Simulation summary

Compound & Space group & Case & Functional & Remark & Result \\
\hline
CdZnGeSe$_{4}$ & I-4 & uniaxially strained by -2.4% along [100] & DFT (r2SCAN) & - & energy difference ΔE with respect to the unstrained lattice 1.314 meV per atom; longitudinal stress in uniaxial tension (+) or compression (−) -0.653 GPa \\
tetragonal ZrO$_{2}$ & - & +4.5% [100]/[001] shear strain & rigid-ion Morse (force field) & doubtful & energy difference ΔE with respect to the unstrained lattice 7.726 meV per atom; τ$_{shear}$ 4.983 GPa \\
SiO$_{2}$ & P2$_{1}$/c & -2.4% (001) biaxial strain & r2SCAN+D3(BJ)-ATM & - & energy difference ΔE with respect to the unstrained lattice 1.716 meV per atom; mean biaxial stress (tension positive) -0.861 GPa \\
Ti-Pd compound Ti$_{3}$Pd$_{5}$ & P4/mmm & +1.5% (001) biaxial strain & MEAM (force field) & - & energy difference ΔE with respect to the unstrained lattice 3.323 meV per atom; mean biaxial stress (tension positive) 2.365 GPa \\
Rb-Mg-Bi compound RbMgBi & P4/nmm & -1.5% (110) biaxial strain & DFT (PBEsol) & - & energy difference ΔE with respect to the unstrained lattice 2.353 meV per atom; mean biaxial stress (tension positive) -0.728 GPa \\
HfAuIn & F-43m & +1% biaxial strain in the (001) plane & PET-OMat-S (machine-learned potential) & - & energy difference ΔE with respect to the unstrained lattice 2.206 meV per atom; mean biaxial stress (tension positive) 1.561 GPa \\
HgZn4S5 & I-4 & +1.6% biaxial strain in the (001) plane, other dimensions held & Stillinger-Weber (force field) & - & energy difference ΔE with respect to the unstrained lattice 5.495 meV per atom; mean biaxial stress (tension positive) 2.537 GPa \\
strontium zinc oxide (SrZnO$_{2}$) & R-3m & -1% (10-10) biaxial strain & SevenNet-0 (machine-learned potential) & - & energy difference ΔE with respect to the unstrained lattice 1.445 meV per atom; mean biaxial stress (tension positive) -1.181 GPa \\
Be$_{6}$S$_{5}$O & P31m & +1.6% (0001) biaxial strain & DFT (r2SCAN) & - & energy difference ΔE with respect to the unstrained lattice 5.351 meV per atom; mean biaxial stress (tension positive) 4.011 GPa \\
Zn$_{2}$STe & P-4m2 & uniaxially strained by +1.6% along [001] & DFT (LDA) & - & energy difference ΔE with respect to the unstrained lattice 0.934 meV per atom; longitudinal stress in uniaxial tension (+) or compression (−) 0.850 GPa \\
GaAlAsSb & R3m & -1% (0001) biaxial strain & optB88-vdW & - & energy difference ΔE with respect to the unstrained lattice 1.976 meV per atom; mean biaxial stress (tension positive) -1.156 GPa \\
LiIn$_{2}$SbTe$_{2}$ & I-4m2 & +0.75% (110) biaxial strain & DFT (PBEsol) & - & energy difference ΔE with respect to the unstrained lattice 0.416 meV per atom; mean biaxial stress (tension positive) 0.266 GPa \\
CaMg3Se4 & Cm & -1.2% uniaxial strain along [010] & vdW-DF-cx & - & energy difference ΔE with respect to the unstrained lattice 0.443 meV per atom; longitudinal stress in uniaxial tension (+) or compression (−) -0.408 GPa \\
anhydrite (CaSO$_{4}$) & - & uniaxially strained by -1.6% along [100] & DFT (PBEsol) & - & energy difference ΔE with respect to the unstrained lattice 1.253 meV per atom; longitudinal stress in uniaxial tension (+) or compression (−) -2.034 GPa \\
Cu2CdSnTe4 & I-42m & +1.5% uniaxial strain along [100] & DFT (PBEsol) & - & energy difference ΔE with respect to the unstrained lattice 0.651 meV per atom; longitudinal stress in uniaxial tension (+) or compression (−) 0.499 GPa \\
calcium bismuth bromide (Ca$_{2}$BiBr) & R-3m & uniaxially strained by +2% along [0001] & r2SCAN+SOC & - & energy difference ΔE with respect to the unstrained lattice 1.176 meV per atom; longitudinal stress in uniaxial tension (+) or compression (−) 0.579 GPa \\